DFT results

Hf2V2FeRuNi2 (Pmm2), 1 + 1 superlattice
functional: PET-OMat-S (machine-learned potential)
ΔE$_{f}$: -0.25 eV per atom

WRh$_{2}$Ni intermetallic (Amm2)
functional: PET-OMat-S (machine-learned potential)
ΔE$_{f}$: -0.21 eV per atom

W$_{2}$B$_{3}$ (tungsten boride) (Cmcm)
functional: HSE06
ΔE$_{f}$: -0.19 eV per atom

ordered CuAl$_{0.5}$In$_{0.5}$Br$_{4}$ (C2), superlattice period 1 + 1
functional: PBEsol
ΔE$_{f}$: -0.86 eV per atom